With r2SCAN+U, we obtain for triclinic Li₄Ni₇O₁₄ (space group P1̄) an average volume per atom of 9.2 Å3/atom.
With r²SCAN, we obtain for monoclinic Li₃AgPu₂S₆ (space group C2/m) an effective mass of electrons at an angle of 14° to [101̄] of 4.1 m_0, an electron effective mass m_e* along the b direction of 11 m_0 and an effective mass of electrons at an angle of 15° to [101] of 16 m_0.
Calculations on Ca3ScPd4 (space group P4/mmm) with r²SCAN yield a density of states at the Fermi energy of 0.45 per eV per atom.
Calculations on tetragonal Fr₄TcO₅ (space group I4) with r²SCAN yield an average Bader volume of Fr of 38.5 Å3, an average Bader volume of Tc of 11.1 Å3 and an average Bader volume of O of 16.8 Å3.
With r²SCAN, we obtain for cubic Nd₂Pd₂O₇ (space group Fd3̄m) an average volume per atom of 12.8 Å3/atom.
With r²SCAN, we obtain for Sc3RuGa3Si2 (space group P-62m) a B_0 of 115 GPa.
With r2SCAN+rVV10, we obtain for cubic Ba₄AuSe₃ (space group Pm3̄m) a total spin magnetization with SOC of 0.66 μB per formula unit.
With HSE06, we obtain for tetragonal Cu₄GeP₈ (space group I4₁/a) a calculated E_g^dir of 2.12 eV and a calculated energy gap including spin-orbit interaction of 1.84 eV.